compound & symmetry & case & theory & remark & quadrupole coupling eQVzz/h of ⁴³Ca [MHz] & field-gradient asymmetry η & net spin on the atom (in its Voronoi cell) [electrons] & net s spin on the atom (in its PAW sphere) [electrons] & net d spin on the atom (in its PAW sphere) [electrons] \\
\hline
cubic Y2O3 & Ia-3 & Ca on Y's site next to Hf on Y's site, charge +1, spin 1/2, on the Y site with 6 O at a mean 2.28 Å and the Y site with 6 O at a mean 2.28 Å, about C1 symmetry, nucleus: Ca with 6 O at 2.34 to 2.51 Å, part of the defect, 2.51 Å from the atom with the most spin & DFT-HSE06 & - & -5.19 & 0.31 & 0.000 & -0.001 & -0.001 \\
α-Al2O3 & R-3c & Ca on Al's site next to N on O's site, charge +1, spin 1/2, about C1 symmetry, nucleus: Ca with 5 O at 2.09 to 2.50 Å and 1 N at 2.40 Å, part of the defect, 2.4 Å from the atom with the most spin & DFT-HSE06 & this charge is never the stable one & -5.96 & 0.36 & -0.001 & -0.001 & -0.001 \\